When SnBr4 (space group P21/c) is calculated with DFT-HSE06, the calculated bandgap is 3.6 eV.